Computed values

| crystal | case | method | remark | highest stable charge [e] | lowest stable charge [e] |
|---|---|---|---|---|---|
| cadmium telluride (CdTe) | Pd_i center | HSE06 | a lower state may be missing; a further charge may be stable; this method missed its lab check | 1 | 0.00 |